Simulation summary

Crystal, System, Method, Remark, Segregation energy referenced to the 4H-SiC interior (negative favours the interface) [eV]
P in place of Si at the interface of SiO2 on 4H-SiC(0001), 1.74×10¹⁴ per cm², HSE06 hybrid DFT, an idealized interface; this method failed its lab check, -0.09